First-principles data

scalar-relativistic r2SCAN run on free pair of neutral gallium and rhenium atoms, lowest electronic state found, spin-unrestricted (remark: spin-contaminated, so the true ground state's may differ) finished: number of excess majority-spin electrons at a distance of 2.2 Å = 4
scalar-relativistic r2SCAN run on an isolated pair of neutral Nb and Tc atoms, lowest electronic state found, spin-unrestricted (remark: spin-contaminated, so the true ground state's may differ) finished: number of excess majority-spin electrons at a distance of 0.4 Å = 0.00, number of excess majority-spin electrons at a distance of 0.8 Å = 0.00, number of excess majority-spin electrons at a distance of 1.1 Å = 0.00, number of excess majority-spin electrons at a distance of 1.2 Å = 0.00, number of excess majority-spin electrons at a distance of 1.3 Å = 0.00, number of excess majority-spin electrons at a distance of 1.4 Å = 0.00
scalar-relativistic r2SCAN run on free pair of neutral potassium and ruthenium atoms, lowest electronic state found, spin-unrestricted finished: number of excess majority-spin electrons at a distance of 0.6 Å = 1, number of excess majority-spin electrons at a distance of 0.7 Å = 1, number of excess majority-spin electrons at a distance of 0.8 Å = 1, number of excess majority-spin electrons at a distance of 0.9 Å = 1, number of excess majority-spin electrons at a distance of 1 Å = 1, number of excess majority-spin electrons at a distance of 1.1 Å = 1
scalar-relativistic Hartree-Fock run on free pair of neutral boron and manganese atoms, lowest electronic state found, spin-unrestricted (remark: unlike r2SCAN's) finished: number of excess majority-spin electrons at a distance of 0.45 Å = 2, number of excess majority-spin electrons at a distance of 0.5 Å = 2, number of excess majority-spin electrons at a distance of 0.8 Å = 4, number of excess majority-spin electrons at a distance of 0.9 Å = 4, number of excess majority-spin electrons at a distance of 1 Å = 4, number of excess majority-spin electrons at a distance of 1.1 Å = 4
scalar-relativistic r2SCAN run on free pair of neutral fluorine and yttrium atoms, lowest electronic state found, spin-unrestricted (remark: spin-contaminated, so the true ground state's may differ) finished: number of excess majority-spin electrons at a distance of 0.7 Å = 0.00
scalar-relativistic r2SCAN run on free pair of neutral lithium and copper atoms, lowest electronic state found, spin-unrestricted finished: number of excess majority-spin electrons at a distance of 0.7 Å = 0.00, number of excess majority-spin electrons at a distance of 0.8 Å = 0.00, number of excess majority-spin electrons at a distance of 0.9 Å = 0.00, number of excess majority-spin electrons at a distance of 1 Å = 0.00, number of excess majority-spin electrons at a distance of 1.1 Å = 0.00, number of excess majority-spin electrons at a distance of 1.2 Å = 0.00
scalar-relativistic Hartree-Fock run on free pair of neutral boron and palladium atoms, lowest electronic state found, spin-unrestricted (remark: unlike r2SCAN's) finished: number of excess majority-spin electrons at a distance of 0.2 Å = 3, number of excess majority-spin electrons at a distance of 0.7 Å = 3
scalar-relativistic MP2 run on free pair of neutral scandium and strontium atoms, lowest electronic state found, spin-unrestricted (remark: less sure, as one determinant describes the pair poorly; unlike r2SCAN's) finished: number of excess majority-spin electrons at a distance of 2.8 Å = 3